r2SCAN meta-GGA run on Ba₂Ni₂SnSbGe₄ [Amm2, orthorhombic], using the Ba₂Pt₂SnSbGe₄ cell parameters (remark: without LO-TO splitting) finished: ω_max(Γ) = 179 1/cm
PET-MAD-S 1.6 (machine-learned potential) run on ordered W₀.₇₅Mo₀.₂₅C [Cmm2, orthorhombic] (remark: without LO-TO splitting) finished: ω_max(Γ) = 629 1/cm